DFT results

## OH-terminated α-Al₂O₃(0001) with a bridging-OH coverage of 15.3 per nm², reaction O-H* + O-Zr(NMe2)3* → (O)2Zr(NMe2)2* + HNMe2 (later ligand exchange; following O-H* + Zr(NMe2)4 → O-Zr(NMe2)3* + HNMe2; the grafted Zr is bonded to one O and two OH of the surface), 1.37 nm² cell
r2SCAN+rVV10 results
TS distance between the H and N atoms that become bonded: 1.45 Å
TS bond length of the O–H bond that is cleaved: 1.11 Å
TS bond length of the Zr–N bond that is cleaved: 2.30 Å
lower bound on the TS imaginary frequency: 264 cm⁻¹

## GaN:B (4.17 cat%), layered hexagonal structure with the layers fixed flat, stress-free, one quasi-random Ga46B2N48 cell
r2SCAN+rVV10 results
remark: not checked against measurements
unit-cell edge length a: 3.252 Å
cell parameter c: 4.842 Å